Simulation summary

an m-Hf0.5Zr0.5O2 (-111) slab in vacuum (P21/c, 5 cation layers) (Hf/Zr alternating plane by plane, after adsorption of 1 H2O per side per 44 Å² cell) was studied in r2SCAN+rVV10 (remark: not checked against measurements; sensitive to the arrangement of H), where its average bond length of 3-fold coordinated O at the surface with the higher vacuum level equals 2.13 Å, its mean net atomic charge from Bader analysis for oxygen bonded to 3 cations at the surface with the higher vacuum energy level equals -1.33 e, its average bond length of 4-fold coordinated O at the surface with the higher vacuum level equals 2.19 Å, its mean net atomic charge from Bader analysis for oxygen bonded to 4 cations at the surface with the higher vacuum energy level equals -1.36 e, its average bond distance d_avg on the higher-vacuum-level face for OH coordinated by 1 cation equals 2.04 Å and its atoms-in-molecules (AIM) charge averaged over OH species bonded to 1 cation on the face with the higher-lying vacuum level equals -0.67 e.